Simulation summary

Task: estimate the HSE06 result for intermetallic Y2Pb [P4/nmm].
Answer: second-order elastic constant C33 140.1 GPa, second-order elastic constant C44 36.78 GPa, ν_H 0.222, polycrystalline longitudinal sound velocity 3.924 km/s, transverse elastic wave velocity in the polycrystal 2.346 km/s and Debye temperature from elastic wave velocities 249.2 K

Task: estimate the PBEsol result for rubidium bismuth sulfide (RbBiS2) [R3m].
Answer: second-order elastic constant C33 74.04 GPa, second-order elastic constant C44 21.32 GPa, ν_H 0.274, polycrystalline longitudinal sound velocity 3.625 km/s, transverse elastic wave velocity in the polycrystal 2.023 km/s and Debye temperature from elastic wave velocities 220.5 K

Task: estimate the PBEsol result for In2MoO6 [I-42m].
Answer: second-order elastic constant C33 235.2 GPa, second-order elastic constant C44 42.76 GPa, ν_H 0.355, polycrystalline longitudinal sound velocity 5.866 km/s, transverse elastic wave velocity in the polycrystal 2.778 km/s and Debye temperature from elastic wave velocities 397.1 K

Task: estimate the PBEsol result for intermetallic Hf2Sn [I4/mmm].
Answer: second-order elastic constant C33 189.4 GPa, second-order elastic constant C44 93.24 GPa and ν_H 0.323

Task: estimate the r2SCAN result for Ca4N2HBr [R-3m].
Answer: second-order elastic constant C33 89.33 GPa, second-order elastic constant C44 32.60 GPa, ν_H 0.215, polycrystalline longitudinal sound velocity 6.030 km/s, transverse elastic wave velocity in the polycrystal 3.634 km/s and Debye temperature from elastic wave velocities 454.4 K

Q: What does PBEsol give for intermetallic Nb2Co3Mo [R-3m]?
A: The second-order elastic constant C33 is 431.7 GPa, the second-order elastic constant C44 is 97.90 GPa, the ν_H is 0.307, the polycrystalline longitudinal sound velocity is 6.488 km/s, the transverse elastic wave velocity in the polycrystal is 3.423 km/s and the Debye temperature from elastic wave velocities is 480.4 K.

Task: estimate the HSE06 result for zirconium nickel palladium silicide (ZrNiPdSi2) [I-4m2].
Answer: second-order elastic constant C33 291.4 GPa, second-order elastic constant C44 85.45 GPa, ν_H 0.319, polycrystalline longitudinal sound velocity 6.234 km/s, transverse elastic wave velocity in the polycrystal 3.215 km/s and Debye temperature from elastic wave velocities 438.2 K

Task: estimate the PBEsol result for indium silver cobalt antimonide (In3Ag2Co2Sb3) [P3m1].
Answer: second-order elastic constant C33 99.55 GPa, second-order elastic constant C44 35.62 GPa, ν_H 0.358, polycrystalline longitudinal sound velocity 3.723 km/s, transverse elastic wave velocity in the polycrystal 1.749 km/s and Debye temperature from elastic wave velocities 213.5 K

Q: What does PBEsol give for Ir2Ni2GeSi [P4mm]?
A: The second-order elastic constant C33 is 391.3 GPa, the second-order elastic constant C44 is 46.08 GPa, the ν_H is 0.389, the polycrystalline longitudinal sound velocity is 4.979 km/s, the transverse elastic wave velocity in the polycrystal is 2.126 km/s and the Debye temperature from elastic wave velocities is 307.4 K.

Task: estimate the r2SCAN result for lanthanum oxide (La2O3) [P-3m1] (lattice fixed to that of Pu2O3).
Answer: second-order elastic constant C33 179.4 GPa, second-order elastic constant C44 94.84 GPa, ν_H 0.347, polycrystalline longitudinal sound velocity 6.036 km/s, transverse elastic wave velocity in the polycrystal 2.918 km/s and Debye temperature from elastic wave velocities 399.0 K
In the lab, unstrained La2O3 (P-3m1) shows a Debye temperature of 433 K.

Task: estimate the PBEsol result for Zr5WZn2 [I4/mmm].
Answer: second-order elastic constant C33 134.2 GPa, second-order elastic constant C44 57.59 GPa, ν_H 0.365, polycrystalline longitudinal sound velocity 4.393 km/s, transverse elastic wave velocity in the polycrystal 2.028 km/s and Debye temperature from elastic wave velocities 255.6 K

Task: estimate the PBEsol result for ilmenite-type ZnSnO3 [R-3].
Answer: second-order elastic constant C33 213.3 GPa, second-order elastic constant C44 29.25 GPa, ν_H 0.370, polycrystalline longitudinal sound velocity 5.776 km/s, transverse elastic wave velocity in the polycrystal 2.620 km/s and Debye temperature from elastic wave velocities 390.2 K

Task: estimate the PBEsol result for GaB2NSb2 [P3m1].
Answer: second-order elastic constant C33 245.0 GPa, second-order elastic constant C44 56.56 GPa, ν_H 0.231, polycrystalline longitudinal sound velocity 5.672 km/s, transverse elastic wave velocity in the polycrystal 3.357 km/s and Debye temperature from elastic wave velocities 438.9 K

Task: estimate the PBEsol result for Sr4SbAsBr2 [I-4m2].
Answer: second-order elastic constant C33 39.64 GPa, second-order elastic constant C44 13.30 GPa, ν_H 0.239, polycrystalline longitudinal sound velocity 3.498 km/s, transverse elastic wave velocity in the polycrystal 2.049 km/s and Debye temperature from elastic wave velocities 210.2 K

Task: estimate the PBEsol result for Ca4SSe3 [R-3m].
Answer: second-order elastic constant C33 92.28 GPa, second-order elastic constant C44 43.88 GPa, ν_H 0.227, polycrystalline longitudinal sound velocity 5.320 km/s, transverse elastic wave velocity in the polycrystal 3.163 km/s and Debye temperature from elastic wave velocities 358.5 K

Q: What does r2SCAN give for cesium rubidium mercury antimonide (Cs2Rb2HgSb2) [R-3m] (lattice fixed to that of Cs2K2HgSb2)?
A: The second-order elastic constant C33 is 31.62 GPa, the second-order elastic constant C44 is 3.03 GPa, the ν_H is 0.336, the polycrystalline longitudinal sound velocity is 2.204 km/s, the transverse elastic wave velocity in the polycrystal is 1.095 km/s and the Debye temperature from elastic wave velocities is 98.95 K.

Q: What does r2SCAN give for tungsten cobalt silicide (WCo3Si5) [I-4m2]?
A: The second-order elastic constant C33 is 302.5 GPa, the second-order elastic constant C44 is 102.1 GPa, the ν_H is 0.302, the polycrystalline longitudinal sound velocity is 6.877 km/s, the transverse elastic wave velocity in the polycrystal is 3.664 km/s and the Debye temperature from elastic wave velocities is 516.5 K.

Q: What does PBEsol give for IrPtNi4Al6 [I4mm]?
A: The second-order elastic constant C33 is 238.0 GPa, the second-order elastic constant C44 is 123.3 GPa, the ν_H is 0.348, the polycrystalline longitudinal sound velocity is 5.613 km/s, the transverse elastic wave velocity in the polycrystal is 2.709 km/s and the Debye temperature from elastic wave velocities is 390.3 K.

Q: What does r2SCAN give for gallium aluminum arsenide (GaAl2As3) [P3m1]?
A: The second-order elastic constant C33 is 163.2 GPa, the second-order elastic constant C44 is 36.55 GPa, the ν_H is 0.251, the empirically predicted hardness H_V is 6.758 GPa, the polycrystalline longitudinal sound velocity is 5.647 km/s and the transverse elastic wave velocity in the polycrystal is 3.255 km/s.

Q: What does rev-vdW-DF2 give for ZnCl2 [R-3m]?
A: The second-order elastic constant C33 is 30.27 GPa, the second-order elastic constant C44 is 6.63 GPa and the ν_H is 0.293.

Q: What does r2SCAN give for Mg2HfTiIr2Zn2 [P-4m2]?
A: The second-order elastic constant C33 is 187.7 GPa, the second-order elastic constant C44 is 85.10 GPa, the ν_H is 0.331, the polycrystalline longitudinal sound velocity is 4.604 km/s, the transverse elastic wave velocity in the polycrystal is 2.317 km/s and the Debye temperature from elastic wave velocities is 308.2 K.

Q: What does PBEsol give for Y4Ni2ZnGa [R-3m]?
A: The second-order elastic constant C33 is 129.1 GPa, the second-order elastic constant C44 is 33.24 GPa, the ν_H is 0.316, the polycrystalline longitudinal sound velocity is 4.511 km/s, the transverse elastic wave velocity in the polycrystal is 2.342 km/s and the Debye temperature from elastic wave velocities is 286.2 K.

Task: estimate the PBEsol result for GaBSb2 [R3m].
Answer: second-order elastic constant C33 160.0 GPa, second-order elastic constant C44 36.86 GPa, ν_H 0.250, empirically predicted hardness H_V 6.181 GPa, polycrystalline longitudinal sound velocity 4.579 km/s and transverse elastic wave velocity in the polycrystal 2.642 km/s

Q: What does PBEsol give for TaPd6Sb [P4/mmm]?
A: The second-order elastic constant C33 is 257.7 GPa, the second-order elastic constant C44 is 60.84 GPa, the ν_H is 0.346, the polycrystalline longitudinal sound velocity is 4.730 km/s, the transverse elastic wave velocity in the polycrystal is 2.294 km/s and the Debye temperature from elastic wave velocities is 308.1 K.